Simulation summary

formula, space group, system, theory, result
orthorhombic ordered CdS0.6Se0.4, Immm, "(100) facet, 3.9 Å film", DFT-PBEsol, VBM depth below vacuum 5.61 eV
Co2PdNi, P-6m2, -, HISS, calculated band gap 0.00 eV
tetragonal BiSnGa, I4mm, -, DFT (r2SCAN), cell volume per atom 25.9 Å³ per atom
HfSnS4, Imma, "Bi substituting for Hf, 1 in 4", DFT (r2SCAN), unit-cell edge length a 7.421 Å; b 7.347 Å; lattice constant c 10.59 Å; mean dopant–neighbour distance over the 6 closest atoms 2.722 Å; ΔV_atom/V_atom 2.421 %
CrTi2NbN4, R3m, "neutral N vacancy (next to 6 Ti), 32-atom cell", DFT-PBEsol, DOS within ~0.4 eV of E_F 0.439 states/eV per atom; spin polarisation in the vicinity of the Fermi level 5.01 %; maximum atom-resolved spin moment 1.977 μB
Fr4RbBr5, Immm, -, DFT (r2SCAN), ΔH_f -2.04 eV per atom
t-HfO2, -, "Ir at the Hf position (Ir_Hf), 1 in 8", SCAN, net μ_spin per cell 1 μB; maximum atom-resolved spin moment 0.733 μB
ScV2Ga4, I4/mmm, "(101) surface, 4.0 Å film", DFT (LDA), DOS within ~0.2 eV of E_F 0.983 states/eV per atom